According to r2SCAN+rVV10+SOC, C$_{7}$H$_{5}$IO$_{2}$ (space group No. 4) (under 3 GPa) has a hole effective mass (harmonic mean over directions) of 1.246 mₑ.
According to GGA-PBEsol, SrSnO$_{3}$ (space group No. 74) has a median energy of optical excitations of 8.291 eV.
At the rSCAN level, cubic perovskite BaNbO$_{3}$ shows a density of electronic states g(E) within roughly 0.2 eV on either side of the Fermi level of 0.253 states/eV per atom.
At the HSE level, Nb$_{3}$Ti$_{2}$Mo$_{2}$ (space group No. 166) shows a density of electronic states g(E) within roughly 0.2 eV on either side of the Fermi level of 0.811 states/eV per atom.
According to HSE06+D3, N (space group No. 167) (remark: doubtful: two programs disagree under rev-vdW-DF2) has a volume per atom of 21.0 Å³ per atom.
At the rSCAN level, LaNiAl (space group No. 187) shows a volume per atom of 21.9 Å³ per atom.
According to HSE06+D3, Zr$_{2}$SnS$_{6}$ (space group No. 164) (under biaxial strain of -3.6% in the (0001) plane) has an average electron effective mass of 0.51 mₑ.
According to AK13, ordered Mg$_{0.4}$Cd$_{0.4}$Zn$_{0.2}$Te (space group No. 44) has a calculated minimum vertical band gap of 2.532 eV.
According to MACE-MPA-0 (machine-learned potential), Fe$_{6}$PtPdNi$_{2}$ (space group No. 99) (remark: without LO-TO splitting) has a highest Γ-point phonon frequency of 234 cm⁻¹.
At the HSE level, Cu$_{3}$Bi (space group No. 139) shows a calculated band gap of 0.00 eV.
According to r²SCAN, Hf$_{4}$RuN$_{4}$ (space group No. 87) has a ΔE$_{f}$ of -1.53 eV atom⁻¹.
According to PET-OMat-S (machine-learned potential), Sc$_{3}$BN$_{4}$ (space group No. 44) has a ΔE$_{f}$ of -1.26 eV atom⁻¹.
According to GGA-PBEsol, Co$_{2}$PdGeSi$_{2}$ (space group No. 123) (under 12 GPa) has a density of electronic states g(E) within roughly 0.2 eV on either side of the Fermi level of 0.650 states/eV per atom, a degree of spin polarisation around E$_{F}$ of -35.42 % and a largest on-site spin moment of 0.440 Bohr magnetons.
According to GGA-PBEsol, Fe$_{7}$Ni$_{2}$ (space group No. 162) (remark: doubtful: the cell isn't fully relaxed) has a density of electronic states g(E) within roughly 0.2 eV on either side of the Fermi level of 1.532 states/eV per atom, a degree of spin polarisation around E$_{F}$ of 8.98 % and a largest on-site spin moment of 1.926 Bohr magnetons.
At the GGA-PBEsol level, SrCa3Ni4 (space group P3m1) shows a volume per atom of 24.8 Å³ per atom.
According to rev-vdW-DF2, PdB$_{2}$F$_{8}$ (space group No. 12) has a ΔE$_{f}$ of -2.29 eV atom⁻¹.
According to DFT-LDA, Hf$_{3}$NbC$_{2}$Si$_{2}$ (space group No. 156) has a density of electronic states g(E) within roughly 0.2 eV on either side of the Fermi level of 0.463 states/eV per atom.
According to mBJ, TlYbO$_{2}$ (space group No. 166) (remark: 4f levels left out) has a calculated band gap of 1.89 eV.
According to r2SCAN+D3(BJ), C$_{10}$H$_{6}$Br$_{2}$AuI$_{4}$N$_{2}$ (space group No. 2) (remark: doubtful: the average over energy may be far from the value at the Fermi level itself, and can even change the other way) has a density of electronic states g(E) within roughly 0.4 eV on either side of the Fermi level of 0.112 states/eV per atom.
At the PBEsol+DMFT level, Ca$_{2}$Co$_{2}$N$_{3}$ (space group No. 12) (under 20 GPa) shows a highest long-lived on-site d-electron moment in the paramagnetic (PM) phase of 0.342 Bohr magnetons, a max. d-shell μ$_{inst}$ of 1.599 Bohr magnetons and a quasiparticle mass renormalization of 1.429.
According to r²SCAN, Th$_{2}$FeSnN$_{2}$As$_{2}$ (space group No. 115) has a ΔE$_{f}$ of -1.06 eV atom⁻¹.
According to HSE, ordered Ga$_{0.5}$Al$_{0.5}$As$_{0.25}$Sb$_{0.75}$ (space group No. 42) (Aem2 site ordering) has a ΔE$_{f}$ of -0.32 eV atom⁻¹.
According to r²SCAN, SrCuSF (space group No. 129) (uniaxially strained by -1.2% along [001]) has an average electron effective mass of 0.35 mₑ.
According to SevenNet-0 (machine-learned potential), Ti2CoRuSi2 (space group R3m) (remark: doubtful: it relaxed to a cell whose proportions differ from the given one's by over 8%) has a ΔE$_{f}$ of -0.62 eV atom⁻¹.